{"formula": "Al6AsP2Sb3", "sg": "No. 156", "xc": "mTASK", "mh* (harmonic average over directions) [m_0]": 0.326}